tetragonal V2TiHfGe2 (I4mm) was studied in GGA-PBEsol, where its density of states within about 0.4 eV of the Fermi energy equals 0.607 states/eV per atom.
Within GGA-PBEsol, a Pt(Bi) center in tetragonal Bi2O2Te (I4/mmm) (1 of 10 replaced) is found to have a density of states within about 0.4 eV of the Fermi energy of 0.303 states/eV per atom.
Within r²SCAN+SOC, rhombohedral Bi6TaO12 (R-3) (remark: doubtful: the cell's symmetry or starting geometry may have kept it from a lower structure) is found to have a density of states within about 0.4 eV of the Fermi energy of 0.384 states/eV per atom.
Within r²SCAN+rVV10, a Sb(Se) center in monoclinic WNb3SeTe7 (Cm) (1 of 4 replaced) (remark: doubtful: the cells may differ in a second way, such as a distortion that only some of them made, so their differences needn't come from the stated change) is found to have a density of states within about 0.4 eV of the Fermi energy of 0.595 states/eV per atom.
A Zn(Al) center (next to 12 Ag) in triclinic Al3Ag7 (P-1) (1 of 9 replaced) was studied in GGA-PBEsol, where its density of states within about 0.4 eV of the Fermi energy equals 0.271 states/eV per atom.
A V(Sc)[0] center (next to 12 Al, 1 Hf and 3 Sc) in trigonal Al8HfSc3 (P3m1) (calculated in a cell of 36 atoms) was studied in r²SCAN+SOC, where its density of states within about 0.4 eV of the Fermi energy equals 0.502 states/eV per atom.
Within r²SCAN, a V(Ni)[0] center (next to 4 Ni and 8 Pt) in monoclinic PtNi (C2/m) (calculated in a cell of 32 atoms) is found to have a density of states within about 0.4 eV of the Fermi energy of 1.042 states/eV per atom, a spin polarization P close to the Fermi level of -48.32 %, a M_tot per cell of 18.11 μ_B and a max. atomic spin moment ms of 1.058 μ_B.
triclinic Pt4SSe6Te (P1) was studied in HSE06, where its density of states within about 0.4 eV of the Fermi energy equals 0.142 states/eV per atom.